Simulation summary

rev-vdW-DF2 gives the Ir(CH₂CHCH₂)₂* fragmentation step giving Ir(CH₂CHCH₂)* + CH₂CHCH₂* on an Ir(100) slab (remark: close to its periodic image, so may depend on the cell's size; an earlier saddle may be higher) a TS Ir···C distance (bond cleavage) of 3.32 Å, a TS imaginary mode frequency with a frozen slab (absolute value) of 176 cm^-1, a Bader charge on the adsorbate in the transition state (net) of -0.31 e and an E_ZPE(TS) − E_ZPE(IS) of -0.03 eV.